rock-salt AgCl (Fm-3m) (-1% biaxial strain in the (001) plane) was studied in DFT-LDA, where its elastic strain energy equals 1.252 meV/atom and its average in-plane stress (tensile positive) equals -1.007 GPa.

Within EAM (force field), hexagonal AlAg (P-6m2) (+2.4% equibiaxial strain in (0001), other strain components zero) (remark: doubtful: it relaxed to a cell whose proportions differ from the given one's by over 8%) is found to have an elastic strain energy of 13.65 meV/atom and an average in-plane stress (tensile positive) of 4.780 GPa.

Within SevenNet-l3i5 (machine-learned potential), rhombohedral Co₃Ru (R-3m) (under biaxial strain of -1% in the (0001) plane) is found to have an elastic strain energy of 3.335 meV/atom and an average in-plane stress (tensile positive) of -4.612 GPa.

Within DFT (PBE), triclinic PbMo₆Se₄S₄ (P-1) (+1% equibiaxial strain in (001), other strain components zero) is found to have an elastic strain energy of 1.184 meV/atom and an average in-plane stress (tensile positive) of 1.325 GPa.

Within MACE-MPA-0 (machine-learned potential), orthorhombic CoIrRuW (Pmmm) (under uniaxial strain of -1.5% in the [100] direction) is found to have an elastic strain energy of 2.747 meV/atom and a σ (uniaxial, tension positive) of -4.227 GPa.

tetragonal SiGe₂N₄ (I-42d) (-1.5% equibiaxial strain in (001), other strain components zero) was studied in WC, where its elastic strain energy equals 6.423 meV/atom and its average in-plane stress (tensile positive) equals -6.476 GPa.

Within MACE-MPA-0 (machine-learned potential), tetragonal Ni₉Fe₂Mn (P4/mmm) (under biaxial strain of -0.5% in the (001) plane) is found to have an elastic strain energy of 0.508 meV/atom and an average in-plane stress (tensile positive) of -1.470 GPa.

Within MACE-MPA-0+D3(BJ) (machine-learned potential), KLaTi2O6 (Amm2) (+2% uniaxial strain along [001], other dimensions held) (remark: doubtful) is found to have an elastic strain energy of 3.740 meV/atom and a σ (uniaxial, tension positive) of 4.555 GPa.

trigonal Sc₂GeSb₂Se₇ (P-3m1) (+1.5% equibiaxial strain in (0001), other strain components zero) was studied in rev-vdW-DF2, where its elastic strain energy equals 3.732 meV/atom and its average in-plane stress (tensile positive) equals 1.582 GPa.

Within PBE+D3(BJ), 1T-HfS2 (P-3m1) (+1.6% biaxial strain in the (0001) plane, other dimensions held) is found to have an elastic strain energy of 5.511 meV/atom and an average in-plane stress (tensile positive) of 2.609 GPa.

A nanosheet of Ti₄SeS₇ (-1.5% uniaxial strain along the shortest lattice vector) was studied in MACE-MPA-0 (machine-learned potential), where its elastic strain energy equals 1.993 meV/atom and its uniaxial stress (tension positive) equals -1.245 N/m.

Nb3Sb (Pm-3n) (-1.6% biaxial strain in the (001) plane) was studied in SevenNet-l3i5 (machine-learned potential), where its elastic strain energy equals 8.865 meV/atom and its average in-plane stress (tensile positive) equals -4.785 GPa.

In3GaN4 (Pm) (+3% uniaxial strain along [010]) was studied in DFT (PBEsol), where its elastic strain energy equals 6.412 meV/atom and its σ (uniaxial, tension positive) equals 4.765 GPa.

Within r2SCAN meta-GGA, In2Ga2As3Sb (R3m) (+1.5% uniaxial strain along [0001]) is found to have an elastic strain energy of 1.960 meV/atom and a σ (uniaxial, tension positive) of 1.564 GPa.

Within SevenNet-0 (machine-learned potential), tetragonal cuprous aluminate (I-42d) (under biaxial strain of +0.8% in the (001) plane) is found to have an elastic strain energy of 0.649 meV/atom and an average in-plane stress (tensile positive) of 1.133 GPa.

Within MACE-MPA-0 (machine-learned potential), monoclinic HfGeSi₄N₈ (Pm) (under uniaxial strain of +1.5% in the [010] direction) is found to have an elastic strain energy of 2.725 meV/atom and a σ (uniaxial, tension positive) of 4.838 GPa.

orthorhombic AlSc₃YN₅ (Imm2) (+2.4% equibiaxial strain in (010), other strain components zero) was studied in MACE-MPA-0 (machine-learned potential), where its elastic strain energy equals 18.80 meV/atom and its average in-plane stress (tensile positive) equals 10.17 GPa.

Within optB88-vdW, rhombohedral GaTlSeTe (R3m) (shear strain of +3.6% between the [1-100] and [0001] directions) (remark: doubtful: it includes the strain energy of another functional's geometry) is found to have an elastic strain energy of 2.098 meV/atom.

Within PET-OMat-S (machine-learned potential), tetragonal RbN₂ (I4/mmm) (under biaxial strain of +0.75% in the (100) plane) is found to have an elastic strain energy of 0.346 meV/atom and an average in-plane stress (tensile positive) of 0.276 GPa.

Within SevenNet-0 (machine-learned potential), wurtzite aluminum nitride (under uniaxial strain of -1.2% in the [0001] direction) is found to have an elastic strain energy of 1.310 meV/atom and a σ (uniaxial, tension positive) of -3.226 GPa.

Within MACE-MPA-0 (machine-learned potential), monoclinic Nb₂ScYO₈ (P2) (under biaxial strain of -0.75% in the (001) plane) is found to have an elastic strain energy of 1.024 meV/atom and an average in-plane stress (tensile positive) of -1.717 GPa.

trigonal MgPb₂S₂Se (P-3m1) (under biaxial strain of +1% in the (0001) plane) was studied in SevenNet-l3i5 (machine-learned potential), where its elastic strain energy equals 1.265 meV/atom and its average in-plane stress (tensile positive) equals 0.806 GPa.

Within MACE-MPA-0 (machine-learned potential), WMo6C7 (P-6m2) (-1.6% biaxial strain in the (11-20) plane) is found to have an elastic strain energy of 12.20 meV/atom and an average in-plane stress (tensile positive) of -12.05 GPa.

Within DFT (PBE), trigonal Cd₃Mg₃S₅Se (P3m1) (shear strain of +2.25% between the [1-100] and [11-20] directions) is found to have an elastic strain energy of 0.688 meV/atom and a shearing stress (τ) of 0.387 GPa.